DFT results

Crystal	Space group	System	Method	E(ε) − E(0) [meV/atom]	Average in-plane stress (tensile positive) [GPa]
GaS	R3m	-1.5% biaxial strain in the (0001) plane	rev-vdW-DF2	4.651	-2.105